{"formula": "Cl transfer to the surface (CoCl2* → CoCl* + Cl*) on the Si-terminated CoSi2(111) slab with a preadsorbed I layer of 6.3 atoms nm⁻²", "case": "lateral cell area: 1.12 nm²", "xc": "rev-vdW-DF2", "remark": "this method missed its lab check on clean surfaces' barriers; the layer has a lower arrangement that the search missed; the saddle has no imaginary mode on a rigid slab; counts from the reactant's rearranged layer; the top may be too high, as its layer is in a higher form than the reactant's", "reverse activation barrier from the separately adsorbed products [eV]": 1.39, "energy of the transition state relative to the gas-phase reactant [eV]": -1.84, "energy of the transition state less that on the clean surface, both relative to the gas [eV]": 1.47}
{"formula": "zinc-blende indium monophosphide", "sg": "F-43m, No. 216", "case": "substitutional Pt on the In site, charge +1, spin 1, about Cs symmetry, nucleus: In with 4 P at 2.55 to 2.60 Å, 4.13 Å from the atom with the most spin, mean of 2 alike", "xc": "r²SCAN on HSE06 geometries", "remark": "the ground state is unsure; rough, as it's sensitive to the k-mesh; the isotropic part lacks core polarization; in a test radical the isotropic part was over 25% off the all-electron value", "isotropic ¹¹⁵In hyperfine coupling a [MHz]": 56.9, "axial ¹¹⁵In hyperfine coupling b (A∥ = a + 2b) [MHz]": 5.90}
{"formula": "4H-carborundum", "case": "Sc-vacancy pair (Sc_Si–V_C), 4H polytype, charge -2, spin 1/2, on the hexagonal site of C and the quasi-cubic site of Si, about Cs symmetry, nucleus: Si with 4 C at 1.87 to 1.89 Å, 5.83 Å from the atom with the most spin, mean of 2 alike", "xc": "PBEsol on HSE06 geometries", "net spin on the atom (in its Voronoi cell) [electrons]": 0.004}
{"formula": "individual hydrogen adatom on the surface of monolayer 1T-PtS2", "xc": "transition-state theory on rev-vdW-DF2", "remark": "the same calculation in r2SCAN+rVV10 missed its lab check on barriers; the prefactor is assumed, and may be tenfold off", "rate per path of hopping in the easiest direction (25 °C) [s⁻¹]": 590, "rate per path of hopping in the easiest direction (100 °C) [s⁻¹]": 76000, "rate per path of hopping in the easiest direction (250 °C) [s⁻¹]": 2.1e+07, "rate per path of hopping in the easiest direction (400 °C) [s⁻¹]": 5.1e+08}
{"formula": "bare rutile SnO2(110)", "case": "ordered monolayer of the phosphonic acid C6H7O3P (R-PO(OH)2 → RPO3H* + H*, R = phenyl, H* on a surface anion), 2.33 molecules per nm², 1 per cell", "xc": "rev-vdW-DF2", "remark": "this kind of calculation missed its lab check; sensitive to the slab's thickness; such tilts were far too large; protons moved, so the layer isn't quite the equation's product", "tilt of the tails from the surface normal [degrees]": 29}
{"formula": "amorphous phase of In-Ga-Zn-O with 1:4:1 cation stoichiometry", "case": "O atom (bonded to 1 In and 2 Ga; 3.01 Å from the defect) at an O vacancy holding two H (charge +2; as one H on metal and a hydroxyl; the missing O was bonded to 1 In, 1 Ga and 1 Zn; nearest metals Ga at 2.1 Å, Zn at 2.2 Å, In at 2.7 Å, Ga at 2.8 Å and Zn at 3.1 Å)", "xc": "DFT-r2SCAN", "remark": "such values missed their lab check; a learned potential made the glass", "quadrupole coupling C_Q of ¹⁷O [MHz]": 6.56, "field-gradient asymmetry η": 0.19}
{"formula": "bare anatase-phase TiO2 (101) substrate", "case": "Mg atom (bonded to 2 C, and to 2 O of the surface) of intact adsorbed MgCp2, at a coverage of 0.86/nm²", "xc": "PBEsol ΔSCF on r²SCAN+rVV10 geometries", "remark": "its lab check passed, but had no case like this; partly dissociated, with a bond stretched by over 18%; its calibration, in a metal, may not carry over", "core-level Mg 2p3/2 binding energy (from the vacuum level of the adsorbate-free surface, calibrated to one measured line) [eV]": 55.52}
{"formula": "dimerized Ge(100)-(2×1) with one terminal Ge-H bond per dimer atom", "case": "etch step (*Ge)2GeBr2 → the surface without it + GeBr2(g) (GeBr2 leaving; once the site has reacted with 1 HBr), 1.28 nm² slab model", "xc": "r²SCAN+rVV10", "change in the cell's outward dipole (after the step, with any gaseous product gone, from the surface before the step) [e Å]": 0.16}
{"formula": "H_i point defect near the interface of a-La2O3 on a-SiO2", "case": "distance to interface 1 = 4.0 Å, in a-La2O3, local coordination 1 La + 1 O at q = +1, 3 La at q = -1", "xc": "TASK", "remark": "one site in one model; includes a wider rearrangement of the stack; the same calculation in HSE06 missed its lab check", "transition level above valence band of amorphous La2O3 (+1/-1) [eV]": 2.73}
{"formula": "hafnium zirconate", "sg": "Pc, No. 7", "case": "Si-Si pair (Si_Hf–Si_Hf), polar orthorhombic phase, Hf and Zr in alternate (001) planes, charge -1, spin 1/2, about C1 symmetry, nucleus: Zr with 8 O at 2.15 to 2.62 Å, with the most spin", "xc": "DFT-HSE06", "remark": "not checked against measurements; this charge is never the stable one", "quadrupole coupling eQVzz/h of ⁹¹Zr [MHz]": 50.7, "field-gradient asymmetry η": 0.62}
{"formula": "amorphous indium zinc oxide with an atomic In:Zn ratio of 2:1", "case": "In atom (bonded to 4 O; to 5 O without the defect; 2.24 Å from the defect) at an O vacancy (charge 0; the missing O was bonded to 3 In and 1 Zn; nearest metals In at 1.2 Å, In at 2.2 Å, In at 2.4 Å, Zn at 2.6 Å and In at 3.6 Å)", "xc": "LAK on r²SCAN geometries", "remark": "such values missed their lab check, which had only other elements; a learned potential made the glass; it may ionize in a larger cell", "quadrupole coupling C_Q of ¹¹⁵In [MHz]": -183}
{"formula": "monoclinic zirconium(IV) oxide", "case": "Hf-Mg pair (Hf_Zr–Mg_Zr), charge -1, spin 1/2, about C1 symmetry, nucleus: O with 1 Mg at 2.18 Å, 1 Zr at 2.20 Å and 1 Hf at 2.23 Å, with the most spin", "xc": "r²SCAN on HSE06 geometries", "remark": "this charge is never the stable one", "quadrupole coupling eQVzz/h of ¹⁷O [MHz]": -13.7, "net spin on the atom (in its Voronoi cell) [electrons]": 0.793}
{"formula": "HCOOH(a) → HCO(a) + OH(a) on Ru(0001) precovered with 5.9 × 10¹⁴ CO/cm²", "case": "lateral cell area: 1.02 nm²", "xc": "rev-vdW-DF2", "remark": "this method missed its lab check on clean surfaces' barriers; an adsorbed state may be short-lived", "reverse activation barrier from the separately adsorbed products [eV]": 0.92}
{"formula": "reaction Ru(dmbd)(CO)3* → Ru(CO)3* + dmbd* on Al-terminated RuAl(100) precovered with 16.1 H per nm²", "case": "1.61 nm² cell, dmbd: 2,3-dimethylbutadiene", "xc": "RPBE//rev-vdW-DF2", "remark": "DFT didn't follow the whole path; the clean surface's value is doubtful; it binds differently on the clean surface", "energy of the transition state less that on the clean surface, both relative to the gas [eV]": -0.46}
{"formula": "Ru at the coherent interface of Cu(111) with two sheets of h-BN", "case": "most stable site, one solute atom per 0.66 nm², matched at 1:1 surface cells, rotated by 0°, BN strained by 0.7% and 0.7%", "xc": "r²SCAN+rVV10", "remark": "an idealized interface, with no sites tried inside the BN", "shortest Ru-Cu distance from the solute [Å]": 2.51, "Bader charge of the Ru solute [e]": -0.21, "Hirshfeld magnetic moment of the Ru solute [μB]": 0.00, "Voronoi volume of the Ru solute [Å³]": 11.6}
{"formula": "Ni2Al3", "sg": "P-3m1", "case": "interstitial P, another low site, P takes a site of Al and pushes that atom out, P next to 5 Ni and 4 Al, host Al displaced off the lattice sites, 0.19 Å from the nearest ideal Al site", "xc": "DFT-r2SCAN", "remark": "rough, from a coarse k-mesh", "relaxation volume [Å³]": 4.0}